Computed values

Li2 Rh3 (#166) | optB86b-vdW | density of states N(E) averaged over approximately E_F ± 0.2 eV 0.959 states/eV per atom
Cs1 Pr1 S2 (#166), at 1 GPa | PBEsol+U (remark: doubtful: the cell isn't fully relaxed) | density of states N(E) averaged over approximately E_F ± 0.2 eV 1.562 states/eV per atom | average band velocity magnitude at E_F 0.652 10⁵ m/s | spin polarisation near the Fermi level 100 % | highest spin magnetic moment among all atomic sites 2.026 μB